DFT results

We ran r²SCAN on Al2SiO2N2 (space group R3m) and found that its net magnetic moment μ is 0.00 μB/atom.

When SiC2F5 (space group P1) is calculated with r2SCAN+rVV10, the net magnetic moment μ is 0.00 μB/atom.

We ran r2SCAN+rVV10 on TlWSe2Cl (space group Pca21) and found that its net magnetic moment μ is 0.00 μB/atom.

When PdBi (space group P-43m) is calculated with r²SCAN, the net magnetic moment μ is 0.00 μB/atom.

When Li3Ga (space group Fm-3m) is calculated with r²SCAN, the net magnetic moment μ is 0.00 μB/atom.

We ran r2SCAN+rVV10 on La2Cu2Sb3As (space group I4mm) and found that its net magnetic moment μ is 0.00 μB/atom.

When Co2ClF5 (space group C2) is calculated with r²SCAN, the net magnetic moment μ is 0.00 μB/atom.

When Yb4Ir7Sb6 (space group Im-3m) is calculated with PBE, the net magnetic moment μ is 0.04 μB/atom.

When NaMoN2 (space group R3m) is calculated with r²SCAN (remark: the magnetic order is undecided), the net magnetic moment μ is 0.12 μB/atom.

When AlAsO3 (space group R-3) is calculated with r²SCAN, the net magnetic moment μ is 0.00 μB/atom.

When rhodium dihydride (space group Pnnm) is calculated with r²SCAN, the net magnetic moment μ is 0.00 μB/atom.

We ran vdW-DF-cx on Ba2LaN2 (space group P-3m1) and found that its net magnetic moment μ is 0.00 μB/atom.